Computed values

- Al_Si defect near the polar-face SiO2/4H-SiC interface, 1.3 Å into the amorphous SiO2 from interface 2, the C face, (000-1), of 4H-SiC against SiO2, at a site bonded to 1 C + 3 O: DFT-r2SCAN (remark: one site in one model; shallow levels aren't counted) thermodynamically stable charge state with EF at the 4H-SiC valence band maximum 0.00 e, q(EF = EC), 4H-SiC -1 e